DFT results

compound & space group & system & functional & remark & result & expt. \\
\hline
kappa-Al2O3 & - & (010) surface plane & r2SCAN meta-GGA & - & specific surface energy 1.92 J/m2 & Al2O3 (phase not stated): mean surface energy = 0.905 J/m² (polycrystal) \\
CMn2Ti3 & R32 & double counting: fixed, bands: r2scan, kelvin: 600 & r2SCAN+DMFT at 600 K with a fixed double counting, paramagnetic & - & PM-state E_gap (DMFT) 0.0 eV; ratio of the DMFT effective mass to the band mass 1.50; Sommerfeld constant per formula unit calculated within DMFT 20.5 mJ/(mol K²); DMFT persistent local moment 0.85 μB; instantaneous local moment from dynamical mean-field theory 2.35 μB & - \\
MgSrTe2 & P-3m1 & - & r2SCAN+rVV10 & - & B0 43 GPa & - \\
Mn2FeS3 & I4/mmm & - & r2SCAN meta-GGA & - & maximum local magnetic moment 4.26 μB; magnetization 0.00 T; lowest energy among non-FM spin configurations, referenced to FM -122 meV per magnetic atom & - \\
Bi2HfPdSe6 & P-3m1 & - & r2SCAN+rVV10 & - & total magnetic moment per atom 0.00 μ_B/atom & - \\
FeSeCl7 & P1 & - & r2SCAN+U+rVV10 & - & theoretical density 2.66 g/cc; decomposition energy (negative if stable) 19 meV atom⁻¹ & - \\
Ni4O19Sr12 & Pmmm & - & r2SCAN meta-GGA & - & εp of occupied O states -1.81 eV & - \\
Bi3RhZrIr3O14 & C2 & - & r2SCAN meta-GGA & the magnetic order is undecided & maximum local magnetic moment 0.07 μB; magnetization 0.02 T; spin polarization ratio at the Fermi energy (absolute value) 10 %; lowest energy among non-FM spin configurations, referenced to FM 1 meV per magnetic atom & - \\